Computed values

## Mo3V3W2 (space group Immm, No. 71)
DFT-HSE06 results
remark: doubtful: it includes the strain energy of another functional's geometry
enthalpy of formation: -0.13 eV/atom

## MAX-phase CGaNb2, Ti_Nb defect, 1 in 16
DFT-HSE06 results
DOS within ~0.4 eV of E_F: 0.317 states/eV per atom

## AlAu6La2 (space group P-3m1, No. 164), (11-20) facet, 9.4 Å film
DFT-HSE06 results
work function φ: 4.11 eV

## BaCuAgO2 (space group C2/c)
MACE-MPA-0 (machine-learned potential) results
shear modulus (VRH average): 15.76 GPa
E_VRH: 42.89 GPa
highest Gamma-point phonon wavenumber of the calculated cell: 564.9 cm^-1
excess enthalpy over a mechanical mixture of I41/amd BaCu2O2 and I41/amd BaAg2O2: -6.668 meV/atom
Voigt-Reuss-Hill Poisson ratio ν_VRH: 0.361
v_L (polycrystal): 3.419 km/s